Computed values

According to r2SCAN+rVV10, the 99Ru Mössbauer spectrum of RuLa₆Se₅ (C2/m) has an isomer shift against Ru metal (Ru) of 0.53 mm/s and a quadrupole coupling (Ru) of 0.06 mm/s.
At the r²SCAN level, the 99Ru Mössbauer spectrum of ZnRu₂Ti₃ (P4/mmm) shows an isomer shift against Ru metal (Ru) of 0.08 mm/s, a quadrupole coupling (Ru) of -0.02 mm/s, a field gradient Vzz (Ru) of -0.20 ×10²¹ V/m² and a field gradient's asymmetry (Ru) of 0.00.
According to r²SCAN, the 99Ru Mössbauer spectrum of RuCs₄O₅ (C2) has an isomer shift against Ru metal (Ru) of 0.36 mm/s, a quadrupole coupling (Ru) of -2.00 mm/s, a field gradient Vzz (Ru) of -25.8 ×10²¹ V/m² and a field gradient's asymmetry (Ru) of 0.13.
At the r²SCAN level, the 99Ru Mössbauer spectrum of RuTi₃ (Immm) shows an isomer shift against Ru metal (Ru) of 0.15 mm/s, a quadrupole coupling (Ru) of 0.36 mm/s, a field gradient Vzz (Ru) of 4.63 ×10²¹ V/m² and a field gradient's asymmetry (Ru) of 0.76.
At the r²SCAN level, the 99Ru Mössbauer spectrum of Al₃RuNb₁₂ (Pmmm) shows an isomer shift against Ru metal (Ru) of 0.17 mm/s, a quadrupole coupling (Ru) of 0.05 mm/s, a field gradient Vzz (Ru) of 0.67 ×10²¹ V/m² and a field gradient's asymmetry (Ru) of 0.95.
According to r²SCAN, the 99Ru Mössbauer spectrum of IrRuSrB₂ (I-4m2) has an isomer shift against Ru metal (Ru) of -0.20 mm/s, a quadrupole coupling (Ru) of 0.89 mm/s, a field gradient Vzz (Ru) of 11.5 ×10²¹ V/m² and a field gradient's asymmetry (Ru) of 0.00.
According to r²SCAN, the 99Ru Mössbauer spectrum of RuV₁₂Si₃ (Pmmm) has an isomer shift against Ru metal (Ru) of 0.44 mm/s, a quadrupole coupling (Ru) of 0.17 mm/s, a field gradient Vzz (Ru) of 2.20 ×10²¹ V/m² and a field gradient's asymmetry (Ru) of 0.34.
According to r²SCAN, the 99Ru Mössbauer spectrum of RuMoNb₂ (P4/mmm) has an isomer shift against Ru metal (Ru) of -0.02 mm/s, a quadrupole coupling (Ru) of -0.38 mm/s, a field gradient Vzz (Ru) of -4.89 ×10²¹ V/m² and a field gradient's asymmetry (Ru) of 0.00.
According to r2SCAN+rVV10, the 99Ru Mössbauer spectrum of C₈H₈ClN₃O₅Ru (P-1) has an isomer shift against Ru metal (Ru) of -0.06 mm/s, a quadrupole coupling (Ru) of 0.56 mm/s, a field gradient Vzz (Ru) of 7.23 ×10²¹ V/m² and a field gradient's asymmetry (Ru) of 0.91.
According to r²SCAN, the 99Ru Mössbauer spectrum of Ru2MoGe (P4/mmm) has an isomer shift against Ru metal (Ru) of -0.28 mm/s, a quadrupole coupling (Ru) of 0.13 mm/s, a field gradient Vzz (Ru) of 1.63 ×10²¹ V/m² and a field gradient's asymmetry (Ru) of 0.00.
At the r²SCAN level, the 99Ru Mössbauer spectrum of Sn₃Ru₄Zr (I4/mmm) shows an isomer shift against Ru metal (Ru) of -0.67 mm/s, a quadrupole coupling (Ru) of 0.07 mm/s, a field gradient Vzz (Ru) of 0.91 ×10²¹ V/m² and a field gradient's asymmetry (Ru) of 0.46.
At the r²SCAN level, the 99Ru Mössbauer spectrum of Ga₃Ru₂La (P6/mmm) shows an isomer shift against Ru metal (Ru) of -0.50 mm/s, a quadrupole coupling (Ru) of 0.16 mm/s, a field gradient Vzz (Ru) of 2.10 ×10²¹ V/m² and a field gradient's asymmetry (Ru) of 0.00.
According to r²SCAN, the 99Ru Mössbauer spectrum of RuHf₂Si₂ (Immm) has an isomer shift against Ru metal (Ru) of -0.19 mm/s, a quadrupole coupling (Ru) of 0.25 mm/s, a field gradient Vzz (Ru) of 3.18 ×10²¹ V/m² and a field gradient's asymmetry (Ru) of 0.58.
According to r²SCAN, the 99Ru Mössbauer spectrum of RuAc₂O₅ (I4/m) has an isomer shift against Ru metal (Ru) of 0.20 mm/s, a quadrupole coupling (Ru) of 2.26 mm/s, a field gradient Vzz (Ru) of 29.1 ×10²¹ V/m² and a field gradient's asymmetry (Ru) of 0.00.
At the r²SCAN level, the 99Ru Mössbauer spectrum of PdRu₂V (P4/mmm) shows an isomer shift against Ru metal (Ru) of -0.01 mm/s, a quadrupole coupling (Ru) of -0.08 mm/s, a field gradient Vzz (Ru) of -1.00 ×10²¹ V/m² and a field gradient's asymmetry (Ru) of 0.00.
At the r²SCAN level, the 99Ru Mössbauer spectrum of Ga₃RuSc₂ (P6₃/mmc) shows an isomer shift against Ru metal (Ru) of -0.31 mm/s and a field gradient's asymmetry (Ru) of 0.00.